First-principles data

the aqueous cleavage of the Si-C bond of SiF3-CH2Cl (a cluster model of a low-k film, as made or after a plasma) by F⁻, 3 further explicit waters, etchant at 1 mol/L, associative path | LC-ωPBE-D3(BJ)/SMD//B3LYP-D4 (remark: this method missed its lab check; the change with temperature is unreliable) | log10 of the reaction rate per bond in 1/s from the Eyring equation at 80 °C with 1 M etchant: -4.7
wet-etch scission of the Si-Si bond of the phosphorus-doped silicon model cluster SiF3-SiH2PH2 by HF2⁻, extra explicit waters: 3, etchant: 1 M, mechanism: associative | DLPNO-CCSD(T)/CBS//B3LYP-D4 plus ωB97M-V/SMD solvation (remark: this method missed its lab check; the change with temperature is unreliable) | log10 of the reaction rate per bond in 1/s from the Eyring equation at 80 °C with 1 M etchant: 3.8
aqueous-phase scission of the silicon–oxygen bond in Si(OSiH3)F2-OSiH3 (a molecular model for SiO2) by H3PO4, extra explicit waters: 2, etchant: 1 M, mechanism: associative | PBE0-D3(BJ)/SMD//B3LYP-D4 (remark: this method missed its lab check; the change with temperature is unreliable) | log10 of the reaction rate per bond in 1/s from the Eyring equation at 80 °C with 1 M etchant: 1.9 | log10 of the reaction rate per bond in 1/s from the Eyring equation at 160 °C with 1 M etchant: 2.2
aqueous oxidation of the Si-H bond of Si-H at a corner of a ten-atom cage cut from silicon and capped with H, as on a (111) face (a cluster model of silicon) by H2O2 with NH3, 3 more explicit waters, c(etchant) = 1 mol/L, etchant preassembled, oxidation in multiple steps | LC-ωPBE-D3(BJ)/SMD//B3LYP-D4 (remark: this method missed its lab check; the change with temperature is unreliable) | base-10 logarithm of the per-bond Eyring rate in s⁻¹ at 80 °C and a pre-associated etchant concentration of 1 mol L⁻¹: -9.8
the aqueous oxidation of the Si-H bond of Si(OSiH3)2(SiH3)-H (a cluster model of silicon's native oxide) by H2O2 with F⁻, 3 further explicit waters, etchant at 1 mol/L, its parts already together, multistep oxidation | ωB97M-V/C-PCM//B3LYP-D4 (remark: this method missed its lab check; the change with temperature is unreliable) | base-10 logarithm of the per-bond Eyring rate in s⁻¹ at 80 °C and a pre-associated etchant concentration of 1 mol L⁻¹: -1.3
splitting of the silicon–nitrogen bond of SiF2-NH in the SiF2NH(SiH2NH)3 ring, a molecular model of silicon nitride, on reaction with HF in water, extra explicit waters: 3, etchant: 1 M, mechanism: associative | ωB97M-V/C-PCM//B3LYP-D4 (remark: this method missed its lab check; the change with temperature is unreliable; ωB97M-V's Si-N barriers are far below those from measured etch rates) | log10 of the reaction rate per bond in 1/s from the Eyring equation at 80 °C with 1 M etchant: 4.5
aqueous cleavage of the Si-N bond of Si(SiH3)(NH2)2-NHSiH3 (a cluster model of silicon-rich nitride) by HF with H3O⁺, with 3 extra water molecules treated explicitly, 1 mol L⁻¹ preassembled etchant, via an associative pathway | LC-ωPBE-D3(BJ)/SMD//B3LYP-D4 (remark: this method missed its lab check; the change with temperature is unreliable; probably overstates the barrier, as another protonated group would leave first; ωB97M-V's Si-N barriers are far below those from measured etch rates) | base-10 logarithm of the per-bond Eyring rate in s⁻¹ at 80 °C and a pre-associated etchant concentration of 1 mol L⁻¹: 7.1
aqueous-phase reaction of Si(OH)3-OH with H3PO4 and H3O⁺ that breaks the Si–O bond, with 3 extra water molecules treated explicitly, 1 mol L⁻¹ preassembled etchant, via an associative pathway | r2SCAN-D4/SMD//B3LYP-D4 (remark: this method missed its lab check; the change with temperature is unreliable) | base-10 logarithm of the per-bond Eyring rate in s⁻¹ at 80 °C and a pre-associated etchant concentration of 1 mol L⁻¹: 3.1 | base-10 logarithm of the per-bond Eyring rate in s⁻¹ at 160 °C and a pre-associated etchant concentration of 1 mol L⁻¹: 2.9